Computed values

formula; symmetry; functional; ⟨d⟩ from the Cu site to its 4 NNs [Å]
CuCd3Zn4O8; Cm; GGA-PBEsol; 1.981
MgCdCu4O6; Cm; GGA-PBE; 1.972
Cu3ZnSSe3; Pm; GGA-PBE; 2.370
CuIn5Te8; C2; GGA-PBEsol; 2.565
ZnCdCu4O6; Cm; GGA-PBE; 1.960
Cu2CrO4; C2/c; r²SCAN; 1.936
Mg3CdCu4O8; Pm; GGA-PBEsol; 1.952